Calculated properties

With DFT-r2SCAN, we obtain for ZrN (zirconium mononitride) (space group Fm$\bar{3}$m) (biaxial tension, ε$_{xx}$ = ε$_{yy}$, σ$_{zz}$ = 0, z ⊥ (110)) a relative volume change at 0.8% biaxial strain of 1.0 %, a relative volume change at 2% biaxial strain of 2.6 %, a relative volume change at 4% biaxial strain of 5.4 %, a relative volume change at 6% biaxial strain of 8.5 % and a relative volume change at 8% biaxial strain of 11.6 %.
Calculations on BeTe (beryllium telluride) (space group F$\bar{4}$3m) (pure shear stress on the (111) plane in the [11$\bar{2}$] direction) with DFT-r2SCAN yield a relative volume change at 21% shear strain of -0.4 %, a relative volume change at 24.5% shear strain of -0.6 %, a relative volume change at 28% shear strain of -0.9 %, a relative volume change at 31.5% shear strain of -1.2 %, a relative volume change at 35% shear strain of -1.5 % and a relative volume change at 38.5% shear strain of -1.8 %.
With DFT-r2SCAN, we obtain for CoAl (cobalt aluminide) (space group Pm$\bar{3}$m) (biaxial tension, ε$_{xx}$ = ε$_{yy}$, σ$_{zz}$ = 0, z ⊥ (100)) (remark: run without spin, though a magnetic state lies lower at the highest stress; past the first instability in r2SCAN) a relative volume change at 6% biaxial strain of 8.6 %, a relative volume change at 8% biaxial strain of 11.8 %, a relative volume change at 10% biaxial strain of 15.1 %, a relative volume change at 12% biaxial strain of 18.5 %, a relative volume change at 14% biaxial strain of 21.8 % and a relative volume change at 16% biaxial strain of 25.4 %.
Calculations on GeTe (germanium monotelluride) (space group R3m) (polar rhombohedral structure, in compression along [0001], other stresses relaxed) with DFT-r2SCAN (remark: past the first instability in r2SCAN) yield a ΔV/V$_0$ at a compressive strain of 8% of -5.2 %, a ΔV/V$_0$ at a compressive strain of 10% of -6.3 %, a ΔV/V$_0$ at a compressive strain of 12% of -7.3 %, a ΔV/V$_0$ at a compressive strain of 14% of -8.3 %, a ΔV/V$_0$ at a compressive strain of 16% of -9.0 % and a ΔV/V$_0$ at a compressive strain of 18% of -9.5 %.